Calculated properties

Formula & Space group & Theory & Mean Bader basin volume (Sc) [Å³] & Mean Bader basin volume (Co) [Å³] & Mean Bader basin volume (Si) [Å³] \\
\hline
Sc2CoSi & Amm2 & DFT-r2SCAN & 11.7 & 22.3 & 23.8 \\